Compound	Space group	Method	Heat of formation [eV/atom]
monoclinic Ru$_{3}$CoCa$_{2}$B$_{4}$	C2	r²SCAN	-0.38
orthorhombic NiCs$_{2}$Sb$_{2}$	Cmcm	r²SCAN	-0.47
BiMgO3	R3	HSE06	-1.58
monoclinic NbSn$_{8}$Pb$_{7}$Te$_{16}$	Cm	r²SCANh	-0.35
Ca2Pd6Be	Fm-3m	r²SCAN	-0.66
hexagonal PbBa$_{3}$N	P6$_{3}$/mmc	r²SCAN	-0.74
monoclinic K$_{4}$As$_{2}$Se$_{5}$	P2$_{1}$/c	r²SCAN	-0.96
rhombohedral Ga$_{31}$AgSb$_{8}$As$_{24}$	R3m	r²SCAN	-0.34